| formula | symmetry | case | functional | remark | result |
|---|---|---|---|---|---|
| single Cl atom on CoSi(100) terminated by both Co and Si, bearing 1.9 C5H5 per nm² | - | 1.56 nm² surface supercell | rev-vdW-DF2 | - | shortest Cl–Co bond length between adsorbate and surface 2.22 angstrom |
| gas-phase reaction SiF3NH2 + NH3 → SiF2(NH2)2 + HF | - | - | transition-state theory with Eckart tunneling on CCSD(T)//ωB97X-D3(BJ) | the same calculation in ωB97M-V missed its lab check on rates | log10 of the high-pressure-limit rate constant (cm³ molecule⁻¹ s⁻¹) at 100 °C -28.5; log10 of the high-pressure-limit rate constant (cm³ molecule⁻¹ s⁻¹) at 200 °C -25.5; log10 of the high-pressure-limit rate constant (cm³ molecule⁻¹ s⁻¹) at 300 °C -23.4; log10 of the high-pressure-limit rate constant (cm³ molecule⁻¹ s⁻¹) at 400 °C -22.0 |
| clean ZrN(100) surface | - | ordered monolayer of the carboxylic acid C13H26O2 (R-COOH → RCOO* + ½ H2, R = dodecyl) | r²SCAN+rVV10 on rev-vdW-DF2 geometries | this kind of calculation missed its lab check | most stable coverage by energy per molecule (among 3.18, 3.82 and 4.77) 3.82 molecules/nm² |
| GaN | - | Mn-Li pair (Mn_Ga–Li_Ga), charge -1, Cs symmetry, local vibrational mode: the 3rd highest of 7, mostly of atoms other than the defect's Li, in a phonon gap | HSE06 at r²SCAN's lattice | its lab check passed, but had no case like this | harmonic vibrational frequency 490 cm-1 |
| gas-phase ligand exchange Ti(CH3)Cl3 + Al(N(CH3)2)3 → Ti(N(CH3)2)Cl3 + Al(N(CH3)2)2(CH3) | - | - | transition-state theory with Eckart tunneling on PBE0-D3(BJ)//ωB97X-D3(BJ) | not checked against measurements; overstated, as the saddle lies below the reactants; the pair may be trapped as a complex | log10 of the high-pressure-limit rate constant (cm³ molecule⁻¹ s⁻¹) at 100 °C -15.5; log10 of the high-pressure-limit rate constant (cm³ molecule⁻¹ s⁻¹) at 200 °C -15.9; log10 of the high-pressure-limit rate constant (cm³ molecule⁻¹ s⁻¹) at 300 °C -16.1; log10 of the high-pressure-limit rate constant (cm³ molecule⁻¹ s⁻¹) at 400 °C -16.2 |
| homogeneous gas-phase addition reaction MoO2(acac)2 + HCHO → Mo(HCOO)(acac)2(OH) | - | acac: acetylacetonate | ωB97X-D3(BJ) | - | separation in the product of the hydrogen and carbon atoms whose bond was cleaved 2.40 angstrom; H–C Mayer bond order in the product (broken bond) 0.00; new H–O bond length in the product 0.99 angstrom; product Mayer bond order for the newly created H–O bond 0.87; new C–O bond length in the product 1.23 angstrom; product Mayer bond order for the newly created C–O bond 1.72 |
| breaking of the silicon-silicon bond in SiH(SiH3)2-SiH3 (a molecular model of silicon) by HF under aqueous conditions | - | reactants plus 6 explicit H2O, etchant conc. 1 M, direct non-adduct route | PBE0-D3(BJ)/SMD//B3LYP-D4 | this method missed its lab check; the change with temperature is unreliable | per-bond log10 TST rate (rate in s⁻¹) for 1 M etchant at T = 80 °C -7.5 |
| monoclinic HfO2 | P21/c | C on O's site next to W on Hf's site, charge -2, spin 1, on the O site with 4 Hf at a mean 2.20 Å, about C1 symmetry | DD-PBE0 on HSE06 geometries | - | total carbon spin population 0.09 electrons; total hafnium spin population 0.17 electrons; total oxygen spin population 0.36 electrons; total tungsten spin population 1.38 electrons |